First-principles data

- monoclinic BaSrBiSbO6 (Cm, #8): LDA (remark: doubtful) hole effective mass (harmonic mean over directions) 1.253 m₀